DFT-r2SCAN gives B6La3Ru8 (Fmmm) (remark: has imaginary modes) a wavenumber of the most imaginary phonon mode of -37 1/cm and a maximum phonon frequency of 663 1/cm.